crystal  symmetry  theory  energy of formation [eV/atom]
hexagonal TaNbCo6  P-6m2, #187  r2SCAN  -0.04